Simulation summary

Task: estimate the r2SCAN result for orthorhombic Ga2PdTb (Cmcm, orthorhombic).
Answer: lightness in the CIE L*a*b* color space 77, CIE a* -1, CIELAB b* (+ yellow, − blue) 4 and metric chroma C*$_{ab}$ 4

Q: What does r2SCAN give for Au$_3$NiSc$_2$ (P4mm)?
A: The plasma energy is 4.29 eV, the root-mean-square Fermi velocity is 5.02 ×10⁵ m/s, the ρλ is 14.0 ×10⁻¹⁶ Ω m², the plasma frequency along the direction where it is lowest is 4.25 eV, the highest plasma frequency ω$_p$ in any direction is 4.30 eV and the ρ × λ (best axis) is 13.9 ×10⁻¹⁶ Ω m².

Task: estimate the r2SCAN result for SmRbO$_2$ (R$\bar{3}$m) (remark: 4f levels left out).
Answer: hydrostatic pressure coefficient of the energy gap 5.3 meV/GPa, calculated dE_g/d ln V -0.43 eV, calculated hydrostatic deformation potential of the lowest direct gap (dE/d ln V) 0.36 eV and bulk modulus B 80.7 GPa

Task: estimate the r2SCAN+rVV10 result for BiBa$_7$S$_5$ (Cmcm).
Answer: ⟨V$_{Bader}$⟩(Ba) 30.4 Å^3, ⟨V$_{Bader}$⟩(Bi) 61.4 Å^3 and ⟨V$_{Bader}$⟩(S) 37.7 Å^3

Q: What does r2SCAN give for Y4Pd12Si (Im-3m)?
A: The first-neighbor distance r(Pd–Si) is 2.32 Å, the shortest Pd–Pd bond length is 2.79 Å and the first-neighbor distance r(Y–Pd) is 2.96 Å.

Task: estimate the r2SCAN+rVV10 result for RhLiCl$_4$ (P2/m).
Answer: electron effective mass m* (in-plane) 1.2 m₀, electron DOS mass m$_{de}$ 4.1 m₀, N$_c$ at room temperature 2.1e+20 cm^-3, energy separation between the two lowest conduction bands 0.48 eV, hole effective mass 2.9 m₀ and hole mass m$_h$ along the layers 2.3 m₀

Task: estimate the r2SCAN result for CdCuKF$_6$ (Imma).
Answer: K 3p electron count per atom (filled states) 6.0, centroid of the occupied K 3p PDOS (E$_{VBM}$ = 0) -9.90 eV, Cu 3d electron count per atom (filled states) 8.7, centroid of the occupied Cu 3d PDOS (E$_{VBM}$ = 0) -3.45 eV, Cd 4d electron count per atom (filled states) 10 and centroid of the occupied Cd 4d PDOS (E$_{VBM}$ = 0) -5.17 eV

Q: What does r2SCAN give for Ga$_2$Ni$_4$LaSr$_2$ (C2/m)?
A: The elastic constant C$_{44}$ is 34.3 GPa, the elastic constant C$_{55}$ is 18.7 GPa, the elastic constant C$_{66}$ is 20.0 GPa, the elastic constant C$_{15}$ is -14.9 GPa, the elastic constant C$_{25}$ is -4.5 GPa and the elastic constant C$_{35}$ is -0.1 GPa.

Q: What does r2SCAN+rVV10 give for C12H10BiI3N2 (P-1)?
A: The elastic constant C$_{11}$ is 52.3 GPa, the elastic constant C$_{12}$ is 36.4 GPa, the elastic constant C$_{13}$ is 5.7 GPa, the elastic constant C$_{22}$ is 35.6 GPa, the elastic constant C$_{23}$ is 5.7 GPa and the elastic constant C$_{33}$ is 15.6 GPa.

Q: What does r2SCAN give for CuVSi (Pnma)?
A: The average partial charge on vanadium by Bader partitioning is 1.01 e, the average partial charge on copper by Bader partitioning is -0.41 e and the average partial charge on silicon by Bader partitioning is -0.60 e.

Task: estimate the r2SCAN+U result for K3Mo(PO4)2 (P-3m1).
Answer: V$_{zz}$ at the Mo nucleus 0.35 ×10²¹ V/m², EFG asymmetry (Mo) 0.21, size of the Mo NMR quadrupolar coupling C$_Q$ 0.189 MHz, highest-frequency Mo NQR line 0.056 MHz, V$_{zz}$ at the P nucleus -3.70 ×10²¹ V/m² and EFG asymmetry (P) 0.00

Q: What does r2SCAN give for Zr3Zn (Pmma)?
A: The ΔE$_f$ is -0.10 eV per atom.